First-principles data

r2SCAN on HSE06 geometries gives the Y–F complex (Y_Hf–F_O) in monoclinic hafnium(IV) oxide (charge -1, spin 1/2, on the O site with 3 Hf at a mean 2.08 Å, about C1 symmetry, nucleus: Hf with 7 O at 2.05 to 2.24 Å, 3.37 Å from the atom with the most spin) (remark: hardly checked against measurements for such a metal; the orbital term is left out, and may be large; the isotropic part lacks core polarization) an isotropic hyperfine coupling constant of ¹⁷⁷Hf of 14.3 MHz and a ¹⁷⁷Hf dipolar HFC A_dip (A∥ = A_iso + 2A_dip) of -0.95 MHz.